First-principles data

NbCo3 [P63mc] by RPBE -> ΔH_f -0.09 eV per atom [observed: NbCo3 (phase not stated): formation enthalpy = -14.1 kcal/mol (298 K)]